| formula | symmetry | theory | ρ_calc [g/cm³] | E_compound − E_competing phases [meV/atom] | cohesive energy (E_coh) [eV per atom] |
|---|---|---|---|---|---|
| O11 S2 Te1 Zn3 | P1 | r²SCAN | 3.70 | 43 | 4.03 |